Simulation summary

compound	symmetry	system	observed	functional	remark	surface energy γ [J m⁻²]
zinc-blende GaP(110) surface	-	13.5 Å film	surface energy 1.9 J/m² (zinc-blende, (110) face)	rSCAN	doubtful: it includes the strain energy of another functional's geometry	0.91
ordered Hf0.5Ti0.5Si(010) surface	Pmc2_1, #26	5.1 Å film	-	DFT (PBE)	-	2.32
GeMg2Se3(11-20) surface	P-3m1, #164	7.9 Å film	-	rev-vdW-DF2	doubtful: it includes the strain energy of another functional's geometry	0.62
ZrN	P63/mmc	(10-10) surface, 5.5 Å film	-	DFT (LDA)	doubtful: it includes the strain energy of another functional's geometry	1.91
ordered Ta0.5Nb0.5C(110) surface	P4/mmm, #123	4.4 Å film	-	DFT (PBEsol)	-	1.91
rutile GeO2	P42/mnm	(100) surface, 6.6 Å film	-	rigid-ion Morse (force field)	-	2.10
Fe3Co2	R-3m	(0001) surface, 8.2 Å film	-	DFT (PBE)	-	2.62
perovskite BaZrS3(100) surface	Pnma, #62	7.1 Å film	-	PET-OMat-S (machine-learned potential)	-	0.41